With r2SCAN+rVV10 on rescaled rev-vdW-DF2 geometries, we obtain for the Ti5Si3(0001) slab with one Ag atom substituted at the Si site 2.6 Å below its Si/Ti-terminated surface (remark: the same calculation in rev-vdW-DF2 missed its lab check on pure metals; the slab may have a lower magnetic state) a substitution energy (Ag taken from solid Ag, Si returned to solid Si) of 2.76 eV and a segregation energy (from the like site 5.1 Å deep, negative if this site is favored) of -0.21 eV.

Calculations on one substitutional In at a first-layer N site on TiN(100) (In relaxes off the site) with r2SCAN+rVV10 on rescaled rev-vdW-DF2 geometries (remark: the same calculation in rev-vdW-DF2 missed its lab check on pure metals; run without spin, though it may be magnetic) yield a substitution energy (In taken from gaseous InH3 minus 3/2 H2, N returned to gaseous NH3 minus 3/2 H2) of 0.57 eV.